Al(N(CH3)2)3 adsorbed on Al-terminated D023-ZrAl3(110) by rev-vdW-DF2 (remark: this method missed its lab check on binding energies) -> free energy of adsorption with harmonic vibrational contributions at 200 °C and 10 Pa -1.33 eV, free energy of adsorption with harmonic vibrational contributions at 300 °C and 10 Pa -1.01 eV, free energy of adsorption with harmonic vibrational contributions at 400 °C and 10 Pa -0.70 eV
amorphous In-Ga-Zn oxide (In:Ga:Zn = 1:4:1), O atom (neighbours Ga at 1.90 Å (which has 4 O), Ga at 1.92 Å (4 O), In at 2.08 Å (4 O); 2.44 Å from the defect) at an O vacancy (charge 0; the missing O was bonded to 3 Ga; nearest metals Ga at 1.4 Å, Ga at 1.7 Å, Ga at 2.0 Å, Ga at 3.3 Å and Ga at 3.7 Å), 1 eV broadening, energy scale calibrated to ZnO's measured peak by r²SCAN with a full core hole (remark: not checked against measurements; a learned potential made the glass; includes a lasting rearrangement of the glass) -> O K-edge absorption intensity at the top of peak 1 of 4 (as a cross section) 1.13 Mb, σ_abs at O K-edge peak 2 of 4 0.88 Mb, oxygen K-edge X-ray absorption cross section at peak 3 of 4 1.22 Mb, O K-edge XAS peak cross-section (peak 4 of 4) 0.38 Mb
Co (space group Fm-3m), step along [011] on the (100) surface, unreconstructed, one layer high, from the vicinal (11 -1 1) surface with terraces 13.5 Å wide, mean over the Co atoms with 8 neighbours within 2.94 Å by PBEsol -> z − z_bulk (z along the outward normal of the vicinal surface) -0.05 Å, average relative bond-length change Δd/d_bulk -1.0 %, mean energy of the filled d states (EF set to zero) -2.08 eV, atomic moment μat 1.81 Bohr magnetons
cubic InAl3As4 (indium aluminum arsenide) (space group #215), Pb substituting for Al, an ordered alloy by DD-RSH-CAM (remark: this method missed its lab check) -> highest thermodynamically stable charge state 1 e, lowest stable defect charge state -1 e
α-cristobalite SiO2(101) with 4.9 single silanols per nm², band of the C-C stretch of CH bonded to two C and Ru (mixed with the bend of CH bonded to two C and Ru; the higher in wavenumber of 2 such; 2 modes per cell) at the reacting site after the step O-H* + RuCpEt(CO)2 → O-Ru(C5H5)(CO)2* + C2H6, 1.6 nm² cell by PBEsol (remark: such values missed their lab check in r2SCAN+rVV10; the product may have lower forms) -> intensity-weighted band centre (harmonic) 1355 cm⁻¹
orthorhombic (Pca2_1) HfO2(001) ferroelectric capacitor with Ti-terminated TiN(111) electrodes at zero bias, 8 cation planes thick, rock-salt TiN strained to fit the film, abrupt single-domain model, polarization counted from cubic fluorite, with 1 O removed for each outermost cation at its top interface, polarized toward the top interface by LDA on r²SCAN+rVV10 geometries (remark: the same calculation in HSE06 missed its lab check; electrons in the film probably pin an interface's barrier) -> n-type Schottky barrier with polarisation pointing away from the interface 0.82 eV, electron Schottky barrier height with polarization pointing toward the interface 0.31 eV, Φp (P pointing away from the interface) 3.44 eV, φBp at the interface where P points from the film into the electrode 3.95 eV
perovskite-type SrHfO3 in which tin replaces 6 of the hafnium atoms in 8 formula units, one quasi-random cell, stress-free, space group P-1 by PBEsol (remark: not checked against measurements) -> min. optical phonon freq. at Γ (40 atoms/cell, no NAC) 71 cm⁻¹, frequency of the highest zone-center optical mode (40 atoms per cell, no LO/TO splitting) 790 cm⁻¹
reaction Al(N(CH3)2)3* → Al(N(CH3)2)2* + N(CH3)2* on Al-terminated RuAl(100) precovered with 2.5 (Cp) per nm², 1.61 nm² cell by rev-vdW-DF2 (remark: this method missed its lab check on clean surfaces' barriers; any barrier to entering the layer is left out) -> apparent activation energy relative to the gas-phase reactant -0.01 eV
reaction Ti(N(CH3)2)3(Cp)* → Ti(N(CH3)2)2(Cp)* + N(CH3)2* on Si-terminated TiSi(210) (axes b < c < a) by RPBE//rev-vdW-DF2 (remark: this method puts whole depositions too far uphill) -> reaction energy for separately adsorbed reactants and products -0.40 eV
ZnSe (zinc selenide), Ge substituting for Zn, neutral, 1e20 defects/cm³ by PBEsol (partly with r²SCAN force constants) + T-matrix and Boltzmann transport (remark: the same calculation in r2SCAN missed its lab check; from a small supercell, whose images affect the defect strongly) -> lattice thermal conductivity at 300 K with defect scattering from the mass difference only 18.1 W m⁻¹ K⁻¹, phonon thermal conductivity at 300 K with defect-induced force-constant changes but no mass difference 9.87 W m⁻¹ K⁻¹
rutile GeO2, Au substituting for Ge, charge -1, spin 1, about D2h symmetry, nucleus: Ge with 6 O at 1.84 to 1.91 Å, 3.44 Å from the atom with the most spin, mean of 4 alike by r²SCAN on HSE06 geometries -> CQ(⁷³Ge) 10.4 MHz, net spin within the atom's Voronoi cell 0.002 electrons
interstitial B at the Σ5 (310)[001] STGB in CaF2-type CoSi2, one solute atom per 0.89 nm² by RPBE (remark: not checked against measurements; it's nearly two separate defects in one place) -> segregation energy from its most stable form, which pushes one Co off its site into an interstice, in bulk CoSi2 (negative if bound) (most stable site) -1.03 eV
GaSb (gallium antimonide), defect pair of an interstitial H atom and a vacant Ga site, in its lowest form at each charge by DD-r²SCAN (remark: not checked against measurements) -> ε(1-/2-) − Ev 0.23 eV, pressure coefficient of ε(-1/-2) − EV 0 meV/GPa, pressure derivative of the (-1/-2) level depth below the conduction-band minimum 145 meV/GPa
Si0.5Ge0.5(100)-(2×1):H (one H per dimer atom), etch step (*Ge)(*Si)(*SiH)GeH + H2O2(g) → (*Si)(*SiH)GeH(OH) + *Ge(OH) (H2O2 breaking the Ge-Ge back bond), at the Ge that starts bonded to H at 1.54, Si at 2.40, Si at 2.46 and Ge at 2.44 Å, whose 2.44 Å bond breaks, 1.22 nm² cell by RPBE//r²SCAN+rVV10 (remark: not checked against measurements; one random arrangement of the alloy) -> energy change on adsorption of the intact reactant (negative if bound) 0.11 eV, E_rxn (product minus isolated reactants) -2.03 eV
aqueous reaction Si(NH2)(OH)2-NHSiH3 + HF + HCl (Si–N cleavage, silicon nitride cluster model), 3 further explicit waters, etchant at 1 mol/L, its parts already together, associative path by B3LYP-D4/C-PCM (remark: this method missed its lab check; probably overstates the barrier, as another protonated group would leave first; rough, as its top isn't a saddle; ωB97M-V's Si-N barriers are far below those from measured etch rates) -> free-energy increase ΔG at 25 °C between the two states identified by ωB97M-V as setting the barrier 12.4 kJ mol⁻¹
bare InAs(110), band of the antisymmetric deformation of CH3 bonded to Si (mixed with the antisymmetric deformation of CH3 bonded to N; 7 modes per cell) at the reacting site after the step SiMe3(NMe2) → SiMe3* + NMe2*, 1.6 nm² cell by rev-vdW-DF2 (remark: the product may have lower forms) -> intensity-weighted band centre (harmonic) 1394 cm⁻¹
substitutional W on the Al site of the Σ9(221)[1-10] symmetric tilt grain boundary in CsCl-type NiAl, 4.06 solute atoms per nm² by r2SCAN (remark: a lower structure may exist) -> min. W-Ni interatomic distance, d_min 2.45 Å, min. W-Al interatomic distance, d_min 2.69 Å, Bader charge of the W solute 0.09 e, grain boundary expansion relative to the clean boundary, measured along the boundary normal -0.06 Å
bare Si(111), with adatoms and rest atoms (2×2), one impact of a neutral 25 eV Ar atom, incident along the normal, on a line that passes 1.28 Å from Si 1.3 Å below the top and 1.35 Å from Si 1.8 Å below the top, slab at 0 K, at the moment of the greatest force on the projectile by r²SCAN molecular dynamics (remark: one trajectory, not a mean) -> force felt by the impacting particle 18.2 eV/Å, projectile–nearest Si distance 1.75 Å, projectile depth d below the host's uppermost atom (d < 0 above it) 0.44 Å, projectile kinetic energy 13.40 eV
near-interface oxygen vacancy in the a-Al2O3/ZnO(11-20) stack, 0.5 Å into the ZnO from interface 1, at a site bonded to 1 Al + 3 Zn by HSE06 (remark: one site in one model; this method missed its lab check) -> (+2/0) charge transition level above the VBM of ZnO 2.12 eV, EC − Et (+2/0, ZnO) 0.40 eV, ε(+2/0) − E_VBM, a-Al2O3 1.85 eV, E_CBM(a-Al2O3) − ε(+2/0) 3.59 eV
HF-promoted aqueous-phase hydrolysis of the Si-O linkage in the SiF3-OSiH3 cluster representing SiO2, 3 further explicit waters, etchant at 1 mol/L, associative path by PBE0-D3(BJ)/SMD//B3LYP-D4 (remark: this method missed its lab check; another of the molecules may react from a side branch more easily) -> Gibbs free energy barrier at 25 °C (largest rise from the reactants or any preceding minimum) 45.7 kJ mol⁻¹, log10(k_Eyring/s⁻¹) per bond at 25 °C with 1 mol/L etchant 4.8
W(110), with half a layer of O in threefold hollows (2×1), Hf atom (in Cl3Hf; bonded to 3 Cl, and to 2 O of the surface) of reacted HfCl4 (split into Cl3Hf (on O and W) and Cl (on W)), coverage 0.88 per nm² by RPBE ΔSCF on r²SCAN+rVV10 geometries (remark: its lab check passed, but had no case like this; its calibration, in a metal, may not carry over; other products may be lower; less sure for a transition metal in a compound) -> Hf 4f7/2 BE (vs. EF, one-point calibration to experiment) 16.37 eV
TiSi2 (space group Fddd), randomly placed Re atoms on Ti sites, 2.9 per 100 lattice sites, or 9% of the Ti sites by r²SCAN on PBEsol geometries -> approximate Ti share of the projected DOS at the Fermi level 76 %, approximate Si share of the projected DOS at the Fermi level 17 %, approximate Re share of the projected DOS at the Fermi level 6 %
orthorhombic Mo2C (molybdenum carbide) (space group #60), Cd substituting for C by r2SCAN -> q_Bader(Cd) -0.26 e, Cd magnetic moment 0 Bohr magnetons, defect relaxation volume 16.2 Å3, closest Cd-Mo contact 2.46 Å, closest Cd-C contact 2.75 Å
luzonite Ga3AlAs4 (space group #215), Br substituting for As, an ordered alloy by HSE06 (remark: a further charge may be stable) -> highest thermodynamically stable charge state 2 e, lowest stable defect charge state 0.00 e